Calculated properties

At the r²SCAN-D4//ωB97X-D3(BJ) level, the gas-phase ion-pair formation e⁻ + TaCl4(OAc) → TaCl3(OAc)⁺ + Cl⁻ + e⁻ (remark: not checked against measurements) shows a 0 K thermochemical threshold energy of 7.01 eV.
According to CCSD(T)//ωB97X-D3(BJ), dissociative ionization of gas-phase GeHBr by electron impact to give GeBr⁺ + H + 2e⁻ (remark: not checked against measurements) has a 0 K thermochemical threshold energy of 10.08 eV.
According to B2GP-PLYP-D3(BJ)//ωB97X-D3(BJ), the gas-phase ion-pair formation e⁻ + Si(OMe)3(StBu) → Si(OMe)3⁺ + StBu⁻ + e⁻ (remark: not checked against measurements) has a 0 K thermochemical threshold energy of 8.04 eV.
According to PBE0-D3(BJ)//ωB97X-D3(BJ), the polar dissociation of an isolated SiH2F2 molecule to SiHF2⁺ and H⁻ by electron impact (remark: not checked against measurements) has a 0 K thermochemical threshold energy of 11.79 eV.
According to CCSD(T)//ωB97X-D3(BJ), gas-phase Sn(NH2)⁺ production via e⁻ + Sn(NH2)2 → Sn(NH2)⁺ + NH2 + 2e⁻ (remark: not checked against measurements) has a 0 K thermochemical threshold energy of 9.84 eV.
According to PBE0-D3(BJ)//ωB97X-D3(BJ), the gas-phase dissociative ionization e⁻ + SnH2(NHMe2) → SnH(NHMe2)⁺ + H + 2 e⁻ (remark: not checked against measurements) has a 0 K thermochemical threshold energy of 8.60 eV.
According to B2GP-PLYP-D3(BJ)//ωB97X-D3(BJ), the gas-phase dissociative electron attachment e⁻ + MoCp(allyl)(CO) → MoCp(CO)⁻ + allyl (remark: not checked against measurements; a ground state's spin is unsure) has a 0 K thermochemical threshold energy of 2.98 eV.
According to r²SCAN-D4//ωB97X-D3(BJ), dissociative ionization of gas-phase SiCl2I by electron impact to give SiCl2⁺ + I + 2e⁻ (remark: not checked against measurements) has a 0 K thermochemical threshold energy of 11.03 eV.
At the ωB97M-V//ωB97X-D3(BJ) level, the gas-phase dissociative ionization e⁻ + TaCl3(OMe) → TaCl2(OMe)⁺ + Cl + 2 e⁻ (remark: not checked against measurements) shows a 0 K thermochemical threshold energy of 11.19 eV.
According to r²SCAN-D4//ωB97X-D3(BJ), the gas-phase DEA pathway from TaCl2(NH2) to the fragment anion NH2⁻ and its neutral counterpart TaCl2 (remark: not checked against measurements; a ground state's spin is unsure) has a 0 K thermochemical threshold energy of 3.85 eV.
According to r²SCAN-D4//ωB97X-D3(BJ), the gas-phase dissociative electron attachment e⁻ + SiCl2(thf) → SiCl(thf)⁻ (as loosely held pieces) + Cl (thf: tetrahydrofuran) (remark: not checked against measurements) has a 0 K thermochemical threshold energy of 3.56 eV.
According to B2GP-PLYP-D3(BJ)//ωB97X-D3(BJ), the gas-phase dissociative ionization e⁻ + Ti(C5Me5)(OMe)2 → Ti(C5Me5)(OMe) + OCH3⁺ (rearranged) + 2 e⁻ (remark: not checked against measurements) has a 0 K thermochemical threshold energy of 11.76 eV.